First-principles data

Crystal; Space group; Case; Method; Remark; Substitution energy E_sub [eV]
D019 Ti3In; -; zinc substituting for indium, site fraction 1/6; DFT (PBEsol); -; 0.44
Ni2SiO4; Fd-3m; Hf substituting for Ni, 1 in 8; r²SCAN+rVV10; doubtful: it includes the strain energy of another functional's geometry; -2.59